Calculated properties

Compound & System & Theory & Remark & Result \\
\hline
Si$_{36}$O$_{75}$H$_6$ model of amorphous SiO$_2$ with a 1:6 OH-to-Si ratio & one Xe atom, at one cell's bottleneck, in a ring of 9 Si and 9 O atoms, centred 0.57 Å from the nearest atom of the undisturbed glass, closest contact Xe to H 2.67 Å & PBE0-D3(BJ) on r2SCAN+rVV10 geometries & not checked against measurements; the glass is a bond-switching model & bottleneck energy of the easiest permeation path through the glass, relative to the permeant in vacuum 2.97 eV; overall diffusion barrier along the optimal minimum-energy path (MEP) through the glass, referenced to the lowest-energy site 3.29 eV \\
a-Si:H with C_H = 10 at.% (simulation cell: H$_{12}$Si$_{108}$) & one Ne atom, at one cell's bottleneck, in a ring of 8 Si atoms, centred 2.29 Å from the nearest atom of the undisturbed glass, closest contact Ne to Si 2.47 Å & r2SCAN+rVV10 & not checked against measurements; a learned potential made the glass & bottleneck energy of the easiest permeation path through the glass, relative to the permeant in vacuum 2.09 eV; overall diffusion barrier along the optimal minimum-energy path (MEP) through the glass, referenced to the lowest-energy site 1.93 eV; ΔE$_{ZPE}$ for the barrier to permeation 0.04 eV \\
amorphous SiO$_2$ (densified) & one CO molecule, at one cell's bottleneck, in a ring of 7 Si and 7 O atoms, centred 2.03 Å from the nearest atom of the undisturbed glass, closest contact C to O 2.41 Å & PBE0-D3(BJ) on r2SCAN+rVV10 geometries & not checked against measurements; the glass is a bond-switching model & bottleneck energy of the easiest permeation path through the glass, relative to the permeant in vacuum 1.94 eV; overall diffusion barrier along the optimal minimum-energy path (MEP) through the glass, referenced to the lowest-energy site 1.97 eV \\
amorphous TiO2 & one Ne atom & rev-vdW-DF2 on r2SCAN+rVV10 geometries & not checked against measurements; a learned potential made the glass; in some cells the barrier is only a lower bound for its path, or the top is approximate, as no saddle converged & overall permeation barrier along the optimal minimum-energy path (MEP) through the glass, referenced to the isolated gas species (5-cell median) 2.13 eV; median diffusion activation energy E$_D$ (5 cells, maximum along the most favourable pathway through the glass, measured from the most stable site) 1.75 eV \\
organosilicate glass (SiCOH) with CH3/Si = 1 (Si$_{22}$C$_{22}$O$_{33}$H$_{66}$ model) & one Ne atom, at one cell's bottleneck, centred 1.44 Å from the nearest atom of the undisturbed glass, closest contact Ne to H 2.37 Å & r2SCAN on r2SCAN+rVV10 geometries & not checked against measurements; the glass is a bond-switching model & bottleneck energy of the easiest permeation path through the glass, relative to the permeant in vacuum 0.28 eV; overall diffusion barrier along the optimal minimum-energy path (MEP) through the glass, referenced to the lowest-energy site 0.32 eV \\
amorphous Al2SiO5 & one H2 molecule, at one cell's bottleneck, in a ring of 3 Al, 3 Si and 6 O atoms, centred 1.74 Å from the nearest atom of the undisturbed glass, closest contact H to O 2.06 Å & r2SCAN+rVV10 & not checked against measurements; a learned potential made the glass & bottleneck energy of the easiest permeation path through the glass, relative to the permeant in vacuum 0.86 eV; overall diffusion barrier along the optimal minimum-energy path (MEP) through the glass, referenced to the lowest-energy site 0.93 eV; ΔE$_{ZPE}$ for the barrier to permeation 0.16 eV \\
Si$_{32}$C$_{16}$O$_{48}$H$_{32}$ model of organosilicate glass (SiCOH) in which one bridge in four is CH$_2$ & one Kr atom, at one cell's bottleneck, in a ring of 8 Si, 2 C and 6 O atoms, centred 1.7 Å from the nearest atom of the undisturbed glass, closest contact Kr to H 2.77 Å & r2SCAN on r2SCAN+rVV10 geometries & not checked against measurements; the glass is a bond-switching model & bottleneck energy of the easiest permeation path through the glass, relative to the permeant in vacuum 1.18 eV; overall diffusion barrier along the optimal minimum-energy path (MEP) through the glass, referenced to the lowest-energy site 1.19 eV \\
amorphous Si$_{36}$F$_8$O$_{68}$ representing fluorosilicate glass (SiOF) with 7 at.% F & one Ar atom, at one cell's bottleneck, in a ring of 8 Si and 8 O atoms, centred 1.76 Å from the nearest atom of the undisturbed glass, closest contact Ar to F 2.62 Å & r2SCAN on r2SCAN+rVV10 geometries & not checked against measurements; the glass is a bond-switching model & bottleneck energy of the easiest permeation path through the glass, relative to the permeant in vacuum 1.17 eV; overall diffusion barrier along the optimal minimum-energy path (MEP) through the glass, referenced to the lowest-energy site 1.24 eV \\
MgSiO$_3$ in the amorphous state & one H2 molecule, at one cell's bottleneck, in a ring of 4 Mg, 1 Si and 5 O atoms, centred 1.81 Å from the nearest atom of the undisturbed glass, closest contact H to O 1.87 Å & r2SCAN+rVV10 & not checked against measurements; a learned potential made the glass; bonds of the glass change; counted from a lower form of the glass & bottleneck energy of the easiest permeation path through the glass, relative to the permeant in vacuum 0.94 eV; overall diffusion barrier along the optimal minimum-energy path (MEP) through the glass, referenced to the lowest-energy site 1.09 eV; ΔE$_{ZPE}$ for the barrier to permeation 0.18 eV \\
amorphous silicon nitride with 20 at.% incorporated H (SiN:H, simulated as Si$_{44}$N$_{62}$H$_{26}$) & one CH4 molecule, at one cell's bottleneck, in a ring of 6 Si and 6 N atoms, centred 0.89 Å from the nearest atom of the undisturbed glass, closest contact H to N 1.86 Å & PBE0-D3(BJ) on r2SCAN+rVV10 geometries & not checked against measurements; the glass is a bond-switching model & bottleneck energy of the easiest permeation path through the glass, relative to the permeant in vacuum 4.20 eV; overall diffusion barrier along the optimal minimum-energy path (MEP) through the glass, referenced to the lowest-energy site 4.68 eV \\
borophosphosilicate glass (Si$_{28}$B$_6$P$_4$O$_{75}$, B:P:Si = 3:2:14) & one H2 molecule, at one cell's bottleneck, in a ring of 5 Si, 1 B, 1 P and 7 O atoms, centred 2.27 Å from the nearest atom of the undisturbed glass, closest contact H to O 2.39 Å & r2SCAN on r2SCAN+rVV10 geometries & not checked against measurements; the glass is a bond-switching model; one of the path's saddles is unconfirmed, so the barrier may be too low & bottleneck energy of the easiest permeation path through the glass, relative to the permeant in vacuum 0.27 eV; overall diffusion barrier along the optimal minimum-energy path (MEP) through the glass, referenced to the lowest-energy site 0.32 eV \\
Si$_2$N$_2$O in the amorphous state & one N2 molecule, at one cell's bottleneck, in a ring of 6 Si, 5 N and 1 O atoms, centred 1.83 Å from the nearest atom of the undisturbed glass, closest contact N to N 2.33 Å & r2SCAN+rVV10 & not checked against measurements; a learned potential made the glass; for the intact gas, which may also react with the glass & bottleneck energy of the easiest permeation path through the glass, relative to the permeant in vacuum 3.87 eV; overall diffusion barrier along the optimal minimum-energy path (MEP) through the glass, referenced to the lowest-energy site 3.12 eV; ΔE$_{ZPE}$ for the barrier to permeation 0.07 eV \\